{"formula": "silicon-containing Σ = 7 (321)[-111] symmetrical tilt boundary in face-centred cubic Cu", "case": "substituted for Cu, areal solute concentration 1.05 atoms/nm²", "xc": "LAK + Landauer transport", "remark": "the same calculation in r2SCAN missed its lab check on pure metals' clean boundaries; may not be converged", "ΔRA relative to the clean boundary [fΩ m²]": 0.030, "areal resistance [fΩ m²]": 0.192, "mean electron reflectance [%]": 18.0, "conductance per area from the Landauer formula [×10¹⁵ S/m²]": 0.9364}
{"formula": "Mn at the symmetric tilt GB in hcp Ru with boundary plane (20-21) and tilt axis [1-210]", "case": "substituted for Ru, areal solute concentration 1.39 atoms/nm²", "xc": "PBEsol + Landauer transport", "remark": "the same calculation in r2SCAN missed its lab check on pure metals' clean boundaries; what a magnetic solute adds depends strongly on the functional; may not be converged", "ΔRA relative to the clean boundary [fΩ m²]": 0.060, "areal resistance [fΩ m²]": 0.532, "mean electron reflectance [%]": 44.3, "conductance per area from the Landauer formula [×10¹⁵ S/m²]": 0.8323}
{"formula": "Ru at the Σ9 (114)[1-10] symmetric tilt grain boundary in fcc Ir", "case": "substituting for Ir, 3.19 solute atoms per nm²", "xc": "LAK + Landauer transport", "remark": "the same calculation in r2SCAN missed its lab check on pure metals' clean boundaries; a lower structure may exist; the solute hardly binds there; the solute's site lies off the boundary plane; may not be converged", "ΔRA relative to the clean boundary [fΩ m²]": 0.012, "areal resistance [fΩ m²]": 0.582, "mean electron reflectance [%]": 54.0, "conductance per area from the Landauer formula [×10¹⁵ S/m²]": 0.9289}
{"formula": "Ru_Cu at the (211) twin boundary in θ-CuAl2", "case": "solute coverage 1.36 atoms/nm²", "xc": "r²SCAN + Landauer transport", "remark": "this method missed its lab check on pure metals' clean boundaries; may include another fault beside the boundary; may not be converged", "ΔRA relative to the clean boundary [fΩ m²]": 0.095, "areal resistance [fΩ m²]": 1.01, "mean electron reflectance [%]": 49.0, "conductance per area from the Landauer formula [×10¹⁵ S/m²]": 0.4858}
{"formula": "Ti at the symmetric Σ9 (114)[1-10] tilt GB in W (bcc)", "case": "substituted for W, areal solute concentration 4.69 atoms/nm²", "xc": "LAK + Landauer transport", "remark": "the same calculation in r2SCAN missed its lab check on pure metals' clean boundaries; may not be converged", "ΔRA relative to the clean boundary [fΩ m²]": -0.030, "areal resistance [fΩ m²]": 1.51, "mean electron reflectance [%]": 53.6, "conductance per area from the Landauer formula [×10¹⁵ S/m²]": 0.3549}
{"formula": "Co-for-Ni substitution at the (011) twin boundary of MnP-structure NiSi", "case": "solute coverage 3.01 atoms/nm²", "xc": "PBEsol + Landauer transport", "remark": "the same calculation in r2SCAN missed its lab check on pure metals' clean boundaries; the solute hardly binds there; the solute's site lies off the boundary plane; may not be converged", "ΔRA relative to the clean boundary [fΩ m²]": 1.01, "areal resistance [fΩ m²]": 2.79, "mean electron reflectance [%]": 61.4, "conductance per area from the Landauer formula [×10¹⁵ S/m²]": 0.2202}
{"formula": "bcc-Mo Σ11[1-10](332) STGB with Ni impurities", "case": "substituted for Mo, areal solute concentration 1.07 atoms/nm²", "xc": "PBEsol + Landauer transport", "remark": "the same calculation in r2SCAN missed its lab check on pure metals' clean boundaries; may not be converged", "ΔRA relative to the clean boundary [fΩ m²]": -0.081, "areal resistance [fΩ m²]": 0.804, "mean electron reflectance [%]": 50.1, "conductance per area from the Landauer formula [×10¹⁵ S/m²]": 0.6227}
{"formula": "nickel at the Σ3 (111) coherent twin boundary with a [1-10] tilt axis in fcc rhodium", "case": "substituted for Rh, areal solute concentration 3.2 atoms/nm²", "xc": "r²SCAN + Landauer transport", "remark": "this method missed its lab check on pure metals' clean boundaries; what a magnetic solute adds depends strongly on the functional; the functionals differ on the solute's moment; may not be converged", "ΔRA relative to the clean boundary [fΩ m²]": 0.0909, "areal resistance [fΩ m²]": 0.165, "mean electron reflectance [%]": 26.7, "conductance per area from the Landauer formula [×10¹⁵ S/m²]": 1.622}